DFT results

PBEsol (partly with r2SCAN force constants) + T-matrix and Boltzmann transport gives Cr_Si in 3C-silicon carbide (No. 216) (BTE-RTA, T = 300 K, q = +2, n_def = 1e20 cm⁻³, carrier-phonon scattering not included) (remark: the same calculation in r2SCAN missed its lab check on dopants that give free carriers; the defect's scattering is probably a little low; may not be converged in the phonon mesh; from a small supercell, whose images affect the defect strongly) an upper cutoff frequency for 50% of the cumulative phonon thermal conductivity of 3.4 THz and a phonon mean free path at 50% cumulative thermal conductivity of 860 nm.